When YPdAs (space group P6_3mc, No. 186) is calculated with mBEEF, the volume is 20 Å³ per atom.